Calculated properties

AM05+U gives ordered W$_{0.25}$Mo$_{0.75}$P$_{1.5}$As$_{0.5}$ (Cm) a density of electronic states g(E) within roughly 0.4 eV on either side of the Fermi level of 0.166 states/eV per atom. hybrid DFT (HSE06) gives a neutral vacancy on the Al sublattice ($\mathrm{V_{Al}}$) in Pd$_5$Al$_2$ (P$\bar{1}$) (28-site supercell) a density of electronic states g(E) within roughly 0.4 eV on either side of the Fermi level of 0.293 states/eV per atom. hybrid DFT (HSE06) gives Bi incorporated on the Se sublattice ($\mathrm{Bi_{Se}}$) (next to 5 Ag and 1 Te) in ordered Ag$_2$Te$_{0.5}$Se$_{2.5}$ (I4/m) (substitution level 1/15) a density of electronic states g(E) within roughly 0.4 eV on either side of the Fermi level of 0.358 states/eV per atom. optB86b-vdW gives Fe incorporated on the Ni sublattice ($\mathrm{Fe_{Ni}}$) (4-fold site) in spinel Ni$_3$S$_4$ (dopant: Fe, 8.33%) a density of electronic states g(E) within roughly 0.4 eV on either side of the Fermi level of 0.602 states/eV per atom. DFT (PBEsol) predicts that UCu$_2$As$_2$ (P$\bar{3}$m1) has a density of electronic states g(E) within roughly 0.4 eV on either side of the Fermi level of 1.022 states/eV per atom, a spin polarization P close to the Fermi level of 91.24 % and a largest local magnetic moment (spin contribution) of 1.831 μB. hybrid DFT (HSE06) gives a neutral vacancy on the Sn sublattice ($\mathrm{V_{Sn}}$) in Zn$_2$SnAs$_3$ (Cc) (36-site supercell) a density of electronic states g(E) within roughly 0.4 eV on either side of the Fermi level of 0.292 states/eV per atom. DFT (PBEsol) gives CuZnAs (P6$_3$mc) a density of electronic states g(E) within roughly 0.4 eV on either side of the Fermi level of 0.118 states/eV per atom, an arithmetic mean of the Voigt and Reuss shear moduli of 28.47 GPa, a Young's modulus (Voigt–Reuss–Hill average) of 76.51 GPa, an elastic constant C$_{11}$ of 163.6 GPa, an elastic constant C$_{12}$ of 89.12 GPa and an elastic constant C$_{13}$ of 43.20 GPa. MGGAC predicts that Ru substituting for Fe in Ti2FeIr (Fm-3m) (1 in 8) has a density of electronic states g(E) within roughly 0.4 eV on either side of the Fermi level of 0.485 states/eV per atom, a spin polarization P close to the Fermi level of 45.90 %, a total magnetic moment per cell of 6.786 μB and a largest local magnetic moment (spin contribution) of 2.041 μB. DFT (PBEsol) predicts that Li incorporated on the Zn sublattice ($\mathrm{Li_{Zn}}$) (site 1 of 2) in CrZn$_6$ (I4/mmm) (substitution level 1/24) has a density of electronic states g(E) within roughly 0.4 eV on either side of the Fermi level of 0.453 states/eV per atom, a spin polarization P close to the Fermi level of -11.26 %, a total magnetic moment per cell of 1.56 μB and a largest local magnetic moment (spin contribution) of 2.164 μB. hybrid DFT (HSE06) gives a neutral Sb-on-Se antisite (site 2 of 2) in In4SbSe3 (I4/mmm) (32-atom cell) a density of electronic states g(E) within roughly 0.4 eV on either side of the Fermi level of 0.277 states/eV per atom. DFT (PBEsol) gives Li incorporated on the Cu sublattice ($\mathrm{Li_{Cu}}$) in Zr$_2$CuTe$_4$ (I4$_1$/amd) (substitution level 1/4) a density of electronic states g(E) within roughly 0.4 eV on either side of the Fermi level of 0.473 states/eV per atom. r2SCAN+D3(BJ)-ATM predicts that Sc4AsSb3 (Cmmm) has a density of electronic states g(E) within roughly 0.4 eV on either side of the Fermi level of 0.163 states/eV per atom. DFT (r2SCAN) predicts that In incorporated on the vanadium sublattice ($\mathrm{In_{V}}$) in V$_4$PS$_8$ (F$\bar{4}$3m) (substitution level 1/8) has a density of electronic states g(E) within roughly 0.4 eV on either side of the Fermi level of 0.384 states/eV per atom, a spin polarization P close to the Fermi level of 0.57 % and a largest local magnetic moment (spin contribution) of 1.346 μB. DFT (r2SCAN) gives a neutral vacancy on the Sr sublattice ($\mathrm{V_{Sr}}$) in Sr$_2$ZnGa$_3$Al$_4$ (P$\bar{4}$m2) (40-site supercell) a density of electronic states g(E) within roughly 0.4 eV on either side of the Fermi level of 0.271 states/eV per atom. hybrid DFT (HSE06) gives Sb incorporated on the Ge sublattice ($\mathrm{Sb_{Ge}}$) (9-fold site) in WCoGe (P31m) (substitution level 1/9) (remark: doubtful: the cell isn't fully relaxed) a density of electronic states g(E) within roughly 0.4 eV on either side of the Fermi level of 0.442 states/eV per atom, a spin polarization P close to the Fermi level of -23.20 %, a total magnetic moment per cell of 13.48 μB and a largest local magnetic moment (spin contribution) of 1.649 μB. DFT-LDA predicts that a neutral Cu antisite on the W site ($\mathrm{Cu_{W}}$) (14-fold site) in W$_2$RuCuAl$_4$ (Pmm2) (32-site supercell) has a density of electronic states g(E) within roughly 0.4 eV on either side of the Fermi level of 0.471 states/eV per atom.